{"formula": "Pnma Ca2GeO4(010) on Pnma CaTiO3(010)", "xc": "r2SCAN+rVV10 with HSE06 band edges", "valence offset (film less substrate) [eV]": 0.35, "conduction offset (film less substrate) [eV]": 1.88}
{"formula": "Pt2Si(100) [I4/mmm]/Zn2SnO4(001) [Imma] [spinel (100)] interface", "xc": "r2SCAN+rVV10", "remark": "this method failed a lab check: work of separation", "work of separation [J/m²]": 1.47}
{"formula": "ZrO2(100) [Pca2_1]/Sc4C3(100) [I-43d] stack", "xc": "r2SCAN+rVV10 with HSE06 band edges", "valence offset (film less substrate) [eV]": -3.87, "conduction offset (film less substrate) [eV]": 0.66}
{"formula": "Pm-3m LaZn(111) on R-3m NaRhO2(0001)", "xc": "r2SCAN+rVV10", "remark": "this method failed a lab check: work of separation", "work of separation [J/m²]": 1.37}
{"formula": "β-(AlxGa1−x)2O3 (x = 0.25)/β-AlxIn1−xGaO3 (x = 0.75) heterojunction, coherently strained to (001)-oriented β-Al0.5Ga1.5O3", "xc": "a dielectric-dependent hybrid+SOC", "electron barrier from the first layer into the second [eV]": 0.013, "calculated first layer's gap [eV]": 5.547, "calculated second layer's gap [eV]": 5.583}
{"formula": "film of ScPt(110) [Pm-3m] on InGaSb2(100) [P-4m2] [zincblende (110)]", "xc": "r2SCAN+rVV10 with HSE06 band edges", "remark": "this method failed a lab check: a barrier's change between two metals on one substrate", "electron barrier [eV]": 0.17, "hole barrier [eV]": -0.06}
{"formula": "film of Ta2C(01-11) [P-3m1] on CaF2(110) [Fm-3m]", "xc": "r2SCAN+rVV10 with HSE06 band edges", "remark": "this method failed a lab check: a barrier's change between two metals on one substrate", "electron barrier [eV]": 2.82, "hole barrier [eV]": 6.67}
{"formula": "Ag5SbS4(010) [Cmc2_1]/SrHfO3(101) [Pnma] stack", "xc": "r2SCAN+rVV10 with HSE06 band edges", "valence offset (film less substrate) [eV]": 1.81, "conduction offset (film less substrate) [eV]": -2.45}
{"formula": "ZrS2(0001) [P-3m1]/SrMg2N2(0001) [P-3m1] interface", "xc": "r2SCAN+rVV10", "work of separation [J/m²]": 0.88, "shortest distance across [Å]": 2.60, "interface dipole [eV]": 2.07}
{"formula": "amorphous Ta0.9In0.1O2.4 on GaN", "xc": "r2SCAN with hybrid band edges", "remark": "a learned potential made the glass", "hole barrier [eV]": 1.043}
{"formula": "ScNiSi–F-terminated diamond(111) interface", "xc": "r2SCAN with HSE06 band edges", "remark": "this method failed its lab check", "electron barrier [eV]": 1.80, "hole barrier [eV]": 3.49}
{"formula": "MnIr(110) [P4/mmm]/CuSbS2(001) [Pnma] interface", "xc": "r2SCAN+rVV10", "shortest distance across [Å]": 2.35, "interface dipole [eV]": -0.31}
{"formula": "CuAlS2(101) [I-42d]/BiO2(100) [C2/c] interface", "xc": "r2SCAN+rVV10", "work of separation [J/m²]": 0.74, "shortest distance across [Å]": 1.86, "interface dipole [eV]": 1.36}
{"formula": "film of Tm(10-11) [P6_3/mmc] on AlInN2(010) [Pmc2_1] [wurtzite (10-10)]", "xc": "r2SCAN+rVV10 with HSE06 band edges", "remark": "this method failed a lab check: a barrier's change between two metals on one substrate; 4f levels left out", "electron barrier [eV]": 0.11, "hole barrier [eV]": 2.40}
{"formula": "amorphous ZrO2 with an IrW overlayer", "xc": "r2SCAN meta-GGA", "remark": "a learned potential made the glass; this method failed a lab check: effective work function on HfO₂", "effective work function [eV]": 4.335}
{"formula": "Co2FeAl(100) [Fm-3m]/In(101) [I4/mmm] interface", "xc": "r2SCAN+rVV10", "work of separation [J/m²]": 2.79, "shortest distance across [Å]": 2.58, "contact potential [eV]": 0.20}